Calculated properties

Compound	Symmetry	System	Method	Remark	Result
W4Se5Te3	P3m1	-	PBE	-	conduction-band effective mass 0.55 m0
CoPtSi2	P21	+2.25% biaxial (010) strain at constant perpendicular cell length	PBEsol	-	N(E) within ~0.2 eV of E_F 0.414 states/eV per atom; energy relative to the unstrained structure 15.65 meV/atom; mean in-plane stress σ_∥ (positive = tensile) 8.387 GPa
Fe3NiO4	Pmmm	+1% isotropic strain within the (001) plane	PBEsol	doubtful	net magnetic moment μ 1.75 Bohr magnetons per atom
Sn2SeTe	R-3m	-	PBEsol	-	volume per atom 28.4 A^3/atom